Calculated properties

We ran rev-vdW-DF2 on the band of the N-H stretch of NH bonded to Hf and Si (one mode per cell) at the reacting site after the step N-H* + HfCl4 → N-HfCl3* + HCl on α-cristobalite SiO2(101) with 4.9 NH2 per nm² (1.6 nm² cell) (remark: one of several forms of this termination; the product may have lower forms) and found that its bond length averaged over the stretching bonds is 1.035 Å.